When a surface Rh atom (bonded to 9 Rh, and to C of the adsorbate; 0.1 Å above the adsorbate-free surface's top heavy atom; one of 2 alike) beside reacted CH2 (split into CH (on Rh) and H (on Rh)) on bare Rh(111) (coverage 1.01 per nm²) is calculated with r2SCAN on r2SCAN+rVV10 geometries (remark: other products may be lower), the Bader charge of Rh (ground state) is 0.07 e and the Bader charge of Rh (with the core hole, counting its charge) is -0.07 e.